{"formula": "Ga1 Ir2 W1", "sg": "P4/mmm", "xc": "PBEsol", "E_form [eV atom⁻¹]": -0.38}
{"formula": "Ba1 Ca1 Se4 Sr2", "sg": "P2/m", "xc": "mBEEF", "E_form [eV atom⁻¹]": -2.24}
{"formula": "Hf1 Li1 Rh1 Si1", "sg": "F4̄3m", "xc": "LDA", "E_form [eV atom⁻¹]": -0.82}
{"formula": "Zr2NbVN4", "sg": "P3m1", "xc": "PBEsol", "E_form [eV atom⁻¹]": -1.48}
{"formula": "Lu3 P6 Y1 Zr2", "sg": "Amm2", "xc": "r²SCAN+SOC", "E_form [eV atom⁻¹]": -1.72}
{"formula": "Al7 Sb1", "sg": "P6̄m2", "xc": "r2SCAN", "E_form [eV atom⁻¹]": 0.18}
{"formula": "V2AlZn5", "sg": "C222", "xc": "HSE06", "E_form [eV atom⁻¹]": -0.11}
{"formula": "Cd1 Te2 Zn1", "sg": "R3m", "xc": "r2SCAN", "E_form [eV atom⁻¹]": -0.54}
{"formula": "B3 Bi1 P2", "sg": "P3m1", "xc": "r²SCAN+SOC", "E_form [eV atom⁻¹]": 0.20}
{"formula": "Be1 S4 Se1 Zn4", "sg": "R3m", "xc": "MACE-MPA-0 (machine-learned potential)", "E_form [eV atom⁻¹]": -0.80}
{"formula": "Nb3 Se4 Te4 W1", "sg": "P3m1", "xc": "rVV10", "E_form [eV atom⁻¹]": -0.45}
{"formula": "Al1 Ta2", "sg": "P6̄2m", "xc": "PBEsol", "E_form [eV atom⁻¹]": -0.04, "observed": "Al1 Ta2 (P42/mnm): formation enthalpy = -34.2 kJ/mol, or -0.118 eV/atom (298 K, Knudsen effusion mass spectrometry)"}
{"formula": "Ga1 H1 K1", "sg": "R3̄m", "xc": "HSE06", "remark": "doubtful: it includes the strain energy of another functional's geometry", "E_form [eV atom⁻¹]": -0.20}
{"formula": "Al3B2N4Sb", "sg": "R3m", "xc": "MACE-MPA-0 (machine-learned potential)", "E_form [eV atom⁻¹]": -0.59}
{"formula": "Hf5 S1", "sg": "C2/m", "xc": "HSE06", "E_form [eV atom⁻¹]": -0.28}
{"formula": "O6 P1 Sb1 Sr1", "sg": "P312", "xc": "SevenNet-0 (machine-learned potential)", "E_form [eV atom⁻¹]": -2.07}